{"compound": "amorphous SiO2 with 4.1 OH/nm²", "system": "bis(ethylcyclopentadienyl)ruthenium adsorbed on a full inhibitor layer of hexamethyldisilazane (bound by SiMe3(NHSiMe3) + H* → SiC3H9* + SiC3H11N; 2.8 per nm²), lateral cell area: 1.45 nm²", "method": "r²SCAN+rVV10", "remark": "one patch of a glass that a learned potential made; the slab has a lower form", "closest approach of the molecule's H to any surface O atom [Å]": 2.44, "height of the precursor's Ru relative to the undisturbed layer's topmost non-H atom [Å]": 1.5, "net Bader charge of the adsorbed molecule [e]": 0.00}
{"compound": "Cu2O(100) surface bearing 5.6 bridging OH groups per nm², representing the native oxide of copper", "system": "butylphosphonic acid adsorbed, lateral cell area: 1.43 nm²", "method": "r²SCAN+rVV10", "closest approach of the molecule's H to any surface O atom [Å]": 1.61, "closest approach of the molecule's O to any surface H atom [Å]": 1.75, "maximum O-H bond elongation upon adsorption [%]": 4, "net Bader charge of the adsorbed molecule [e]": -0.05}